First-principles data

The band of the Si-O stretch of O bonded to Hf and Si (mixed with the antisymmetric Hf-O stretch of O bonded to Hf and Si; the 2nd highest in wavenumber of 3 such; one mode per cell) at the reacting site after the step O-H* + (O)2HfCl2* → (O)3HfCl* + HCl (earlier: HfCl4 binds at O-H and loses Cl as HCl, then the grafted group loses Cl as HCl to another O-H) on amorphous SiO2 with 4.1 OH per nm² (1.5 nm² cell) was studied in r²SCAN+rVV10 (remark: one small patch, and a learned potential made the glass; the product may have lower forms), where its mean length of the stretching bonds equals 1.611 Å, its Cartesian force constant between the bond's two atoms (along the bond) equals 25.9 eV/Å² and its share of the named motion in the band equals 65 %.

Within r²SCAN+rVV10, the band of the Si-H stretch of SiH bonded to three Si (2 modes per cell) at the reacting site after the step Si2H6(g) → SiH3* + SiH3* (at two bonded surface atoms (bare Ge and bare Ge)) on otherwise H-saturated Si(110) surface (1.3 nm² cell) (remark: the product may have lower forms) is found to have a mean length of the stretching bonds of 1.492 Å and a Cartesian force constant between the bond's two atoms (along the bond) of 15.9 eV/Å².